## CaNi2Ga (R-3m)
WC results
remark: doubtful: it includes the strain energy of another functional's geometry
formation energy per atom: -0.4 eV atom⁻¹

## CaMo2O4 (I41/amd)
LAK results
remark: doubtful: it includes the strain energy of another functional's geometry
formation energy per atom: -2.3 eV atom⁻¹